Simulation summary

Calculations on F on O's site next to La on Hf's site in monoclinic HfO2 (P21/c) (charge -1, spin 1/2, on the O site with 3 Hf at a mean 2.08 Å, about C1 symmetry) with HSE (remark: this charge is never the stable one) yield a spin population summed over all F atoms of 0.01 electrons, a spin population summed over all Hf atoms of 0.64 electrons, a spin population summed over all La atoms of 0.00 electrons and a spin population summed over all O atoms of 0.35 electrons.
With HSE, we obtain for Ga-site Li adjacent to O-site F in β-Ga₂O₃ (#12) (charge 0, spin 1/2, on the Ga site with 4 O at a mean 1.84 Å and the O site with 3 Ga at a mean 1.91 Å, about C1 symmetry) a spin population summed over all F atoms of 0.00 electrons, a spin population summed over all Ga atoms of -0.02 electrons, a spin population summed over all Li atoms of 0.00 electrons and a spin population summed over all O atoms of 1.02 electrons.
With HSE, we obtain for Zr-site Sr adjacent to O-site F in monoclinic ZrO₂ (charge 0, spin 1/2, on the O site with 3 Zr at a mean 2.09 Å, about C1 symmetry) (remark: this charge is never the stable one) a spin population summed over all F atoms of 0.00 electrons, a spin population summed over all O atoms of 1.01 electrons, a spin population summed over all Sr atoms of 0.02 electrons and a spin population summed over all Zr atoms of -0.03 electrons.
Calculations on Hf-site Si adjacent to O-site F in ZrHfO₄ (#7) (polar orthorhombic phase, Hf and Zr in alternate (001) planes, charge 0, spin 1/2, on the O site with 2 Hf and 1 Zr at a mean 2.11 Å, about C1 symmetry) with HSE (remark: this charge is never the stable one) yield a spin population summed over all F atoms of 0.04 electrons, a spin population summed over all Hf atoms of 0.02 electrons, a spin population summed over all O atoms of 0.31 electrons, a spin population summed over all Si atoms of 0.60 electrons and a spin population summed over all Zr atoms of 0.03 electrons.